Calculated properties

At the r²SCAN-L level, selenium incorporated on the carbon sublattice in tetragonal yttrium dicarbide (1 in 16) (remark: doubtful: it includes the strain energy of another functional's geometry) shows a substitution energy of 1.62 eV.
At the SevenNet-0 (machine-learned potential) level, iodine incorporated on the selenium sublattice (3-fold site) in rhombohedral bismuth selenide (R-3m, #166) (1 in 21) (remark: doubtful: it includes the strain energy of another functional's geometry) shows a substitution energy of -0.33 eV.
At the r2SCAN meta-GGA level, tungsten incorporated on the molybdenum sublattice in Ti2MoSi2 (P4/mbm, #127) (1 in 6) shows a substitution energy of 0.25 eV.
According to r²SCAN+rVV10, germanium incorporated on the silicon sublattice in LaZnSi (P6_3/mmc, #194) (1 in 12) has a substitution energy of -0.24 eV.
At the r²SCAN+D3(BJ) level, Rh substituting for Cu in chalcopyrite CuInS2 (I-42d) (1 in 8) (remark: doubtful: the run may have ended in a false, metastable or unconverged electronic or spin state) shows a substitution energy of 1.71 eV.
At the r2SCAN meta-GGA level, Bi substituting for Sn (site 1 of 3) in Sn3Si5 (Pm) (1 in 12) (remark: doubtful: it includes the strain energy of another functional's geometry) shows a substitution energy of 1.16 eV.
According to GGA-PBEsol, antimony incorporated on the bismuth sublattice in Ga3Bi (P4mm, #99) (1 in 8) has a substitution energy of -0.06 eV.
According to MACE-MPA-0+D3(BJ) (machine-learned potential), phosphorus incorporated on the sulfur sublattice (4-fold site) in MgV4S8 (F-43m, #216) (1 in 32) has a substitution energy of 1.52 eV.
At the r2SCAN meta-GGA level, bromine incorporated on the selenium sublattice in Hf5Se4 (I4/m, #87) (1 in 12) shows a substitution energy of 1.37 eV.
According to r2SCAN meta-GGA, P substituting for S (next to 2 Nb and 1 W) in a sheet of NbWS2Te2 (1 in 12) (remark: doubtful: the cells may differ in a second way, such as a distortion that only some of them made, so their differences needn't come from the stated change) has a substitution energy of 1.65 eV.
At the DFT-LDA level, bismuth incorporated on the tellurium sublattice (next to 1 Cd, 1 Hg and 2 Mg) in Mg2CdHgTe4 (Amm2, #38) (1 in 16) (remark: doubtful: it includes the strain energy of another functional's geometry) shows a substitution energy of 2.13 eV.
At the HSE06 hybrid DFT level, sulfur incorporated on the oxygen sublattice (3-fold site) in Rb2H2SeO2Cl4 (Cmc2_1, #36) (1 in 8) (remark: doubtful: it includes the strain energy of another functional's geometry) shows a substitution energy of 1.90 eV.
At the PET-OMat-S (machine-learned potential) level, cobalt incorporated on the hafnium sublattice in dihafnium silicide (I4/mcm, #140) (1 in 16) shows a substitution energy of 2.09 eV.
At the mBEEF level, Tl substituting for Al in YAg8Al4 (C2/m) (1 in 8) shows a substitution energy of 1.34 eV.
At the GGA-PBEsol level, W substituting for Ta in monoclinic LaTaO4 (P21/c) (1 in 4) (remark: doubtful) shows a substitution energy of 3.41 eV.
According to DFT-LDA, iodine incorporated on the tellurium sublattice (site 2 of 2) in Sc4GeTe3 (Cmmm, #65) (1 in 12) (remark: doubtful: it includes the strain energy of another functional's geometry) has a substitution energy of 0.69 eV.
According to HSE06 hybrid DFT, zirconium incorporated on the tantalum sublattice (4-fold site) in Ta10Ge5Si (F222, #22) (1 in 20) has a substitution energy of -0.27 eV.
According to HSE06 hybrid DFT, Pd substituting for Ti in β-Ti3Au (Pm-3n) (1 in 24) has a substitution energy of -0.59 eV.
According to rev-vdW-DF2, tantalum incorporated on the calcium sublattice in Ca2Zn7Al (P-4m2, #115) (1 in 8) (remark: doubtful: it includes the strain energy of another functional's geometry) has a substitution energy of 2.80 eV.
At the r2SCAN meta-GGA level, mercury incorporated on the gallium sublattice in TaPd9Ga2 (P4/mmm, #123) (1 in 8) shows a substitution energy of 1.25 eV.
At the PET-OMAD-S (machine-learned potential) level, aluminum incorporated on the gallium sublattice (site 1 of 3) in Ba2Pd3Ga4Sn (C222, #21) (1 in 12) shows a substitution energy of -0.03 eV.
According to HSE06 hybrid DFT, cadmium incorporated on the indium sublattice in La2Pd4InAl (P-3m1, #164) (1 in 4) (remark: doubtful: it includes the strain energy of another functional's geometry) has a substitution energy of 0.55 eV.
At the r2SCAN meta-GGA level, silicon incorporated on the phosphorus sublattice in NaAg2PS4 (I-42m, #121) (1 in 4) shows a substitution energy of -0.67 eV.
According to HSE06 hybrid DFT, Sb substituting for Sn (site 2 of 3) in MgLa2Sn8 (Cmmm) (1 in 24) has a substitution energy of -0.15 eV.
At the DFT-LDA level, N substituting for S in ZrSn2S6 (P-31m) (1 in 18) (remark: doubtful: it includes the strain energy of another functional's geometry) shows a substitution energy of 1.90 eV.
At the HSE06 hybrid DFT level, iridium incorporated on the titanium sublattice in ramsdellite titanium dioxide (Pnma, #62) (1 in 8) shows a substitution energy of 7.97 eV.
At the GGA-PBEsol level, nickel incorporated on the cobalt sublattice (site 1 of 3) in UCo3 (C2/m, #12) (1 in 27) shows a substitution energy of 0.00 eV.
At the vdW-DF3-opt2 level, tungsten incorporated on the vanadium sublattice (5-fold site) in Ti2V3C4 (C2/m, #12) (1 in 9) (remark: doubtful: it includes the strain energy of another functional's geometry) shows a substitution energy of 0.87 eV.
According to r²SCAN+SOC, scandium incorporated on the copper sublattice (site 2 of 2) in enargite-type Cu3SbS4 (1 in 12) (remark: doubtful: it includes the strain energy of another functional's geometry) has a substitution energy of -3.13 eV.
According to MS-PBEl, antimony incorporated on the tin sublattice (site 1 of 2) in SnGe (P-4m2, #115) (1 in 16) (remark: doubtful: it includes the strain energy of another functional's geometry) has a substitution energy of 0.22 eV.
According to r2SCAN meta-GGA, In substituting for Zn (next to 1 Se and 3 Te) in Zn2SeTe (P3m1) (1 in 18) (remark: doubtful) has a substitution energy of 1.50 eV.
According to GGA-PBEsol, Al substituting for Ga (site 1 of 3) in Ga7Te10 (R32) (1 in 14) has a substitution energy of -0.03 eV.